O vacancy near the amorphous Al2O3/amorphous InGa3Zn2O8 interface, z = 5.0 Å into a-InGa3Zn2O8 (z = 0 at interface 1), bonding neighbors: 2 Ga, 2 Zn | DFT-r2SCAN (remark: one site in one model; the glass itself may hold the carrier; includes a wider rearrangement of the stack; not converged with the cell's size; a lower structure may be missing; the same calculation in HSE06 missed its lab check) | (+2/0) charge transition level above the VBM of amorphous InGa3Zn2O8: 1.57 eV
interstitial-type H defect near the boundary of non-crystalline HfO2 on non-crystalline InGa3Zn2O8, 0.6 Å inside a-InGa3Zn2O8 from interface 2, coordinated by 1 O (q = +1) or by 1 Ga and 1 Hf (q = -1) | TASK (remark: one site in one model; the glass itself may hold the carrier; the same calculation in HSE06 missed its lab check) | (+1/-1) charge transition level above the VBM of amorphous InGa3Zn2O8: 2.40 eV